Calculations on smirnite (Bi2O2(TeO3)) with r2SCAN+D4 yield a G-modulus of 30 GPa and a modulus of elasticity of 75 GPa.
In experiments on MgWO4 (P2/c), the formation enthalpy is -1515.9 kJ/mol (monoclinic, 298.15 K). With r2SCAN+U, we obtain for huanzalaite (MgWO4) a formation energy from the elements of -2.60 eV/atom.
With HSE06 hybrid DFT, we obtain for Bi7Ru16NbO48 in P-31m a calculated band gap of 0.80 eV.
Calculations on hexagonal Hf36GaSi17C18 in P-6m2 (without spin polarization) with r2SCAN meta-GGA yield a calculated band gap of 0.00 eV.
With r2SCAN meta-GGA, we obtain for rhombohedral In6MoO12 in R-3 a formation energy from the elements of -1.88 eV/atom.
Calculations on orthorhombic Cr5Si in Cmmm with r2SCAN meta-GGA yield a net magnetic moment μ of 0.00 Bohr magnetons per atom.
With RPBE, we obtain for the (001) surface of BaGe5 in Imma a DFT (RPBE) adsorption energy for H* of 0.44 eV.
With an optimally tuned hybrid with spin-orbit coupling, we obtain for monoclinic Mg2ZnTe3 in Cc a calculated band gap of 3.37 eV.
Calculations on monoclinic Sc4SeS4 in Cm with r2SCAN+rVV10, for its lowest face yield a specific surface energy of 0.69 J m⁻² and a Φ of 4.27 eV.
Calculations on Sr4SeS3 in C2/m with the study of doping limits (r2SCAN+rVV10, against HSE06's band edges) yield an n-type Fermi-level pinning position below the conduction band edge of -1.46 eV and an E_F − E_V at the p-type doping limit of -0.39 eV.
With r2SCAN meta-GGA, we obtain for the (001) facet of triclinic AgHf7O16 in P1 (remark: may be polar) a surface energy per unit area of 1.06 J m⁻².
Calculations on the (010) facet of monoclinic ordered GeSe0.2S0.8 in P21/c with the study of adsorption in HSE06+D4 (starting from r2SCAN+rVV10's structures) yield a HSE06-D4 E_ad of O of 1.27 eV, a HSE06-D4 E_ad of S of 0.37 eV and an E_ads(O) − E_ads(S) (HSE06+D4) of 0.897 eV.
Calculations on CuZn3 in P63/mmc with r2SCAN meta-GGA yield a net magnetic moment μ of 0.00 Bohr magnetons per atom.
With the study of a defect (r2SCAN, against HSE06's band edges), we obtain for Li on Zn's site in Cu2ZnSiTe2S2 in C2 a defect formation energy (DFE) with E_F at the center of the band gap, under defect-favoring growth conditions of 0.00 eV.
With r2SCAN meta-GGA, we obtain for the (332) facet of tetragonal Ta2Si in I4/mcm a surface energy per unit area of 2.77 J m⁻².
Calculations on tetragonal ZrNbPd6 in P4/mmm with r2SCAN meta-GGA yield a B_0 of 194 GPa.